rhombohedral Cl<sub>6</sub>Ge<sub>2</sub>LiNa (space group R3, No. 146) / r²SCAN+rVV10 / mean atomic volume: 26 Å^3/atom
ordered GdOI$_{0.5}$Br$_{0.5}$ (space group P4mm, tetragonal) / r²SCAN+rVV10 / mean atomic volume: 22 Å^3/atom
tetragonal AsLa<sub>2</sub>Pd<sub>4</sub>Sb<sub>3</sub> (space group P-4m2, No. 115) / r2SCAN meta-GGA / mean atomic volume: 22 Å^3/atom
monoclinic Cu<sub>5</sub>Li<sub>8</sub>O<sub>10</sub> (space group Cm, No. 8) / r2SCAN meta-GGA / mean atomic volume: 10 Å^3/atom
cubic CaO<sub>12</sub>Rb<sub>4</sub>U<sub>3</sub> (space group Im-3m, No. 229) / r2SCAN meta-GGA / mean atomic volume: 16 Å^3/atom
monoclinic Al<sub>2</sub>Ba<sub>2</sub>LaSb<sub>4</sub> (space group C2/m, No. 12) / r²SCAN+rVV10 / mean atomic volume: 33 Å^3/atom
hexagonal ScZn<sub>2</sub> (space group P-62m, No. 189) / r2SCAN meta-GGA / mean atomic volume: 17 Å^3/atom
monoclinic Ca<sub>5</sub>N<sub>6</sub>Ti<sub>2</sub> (space group C2/c, No. 15) / r2SCAN meta-GGA / mean atomic volume: 16 Å^3/atom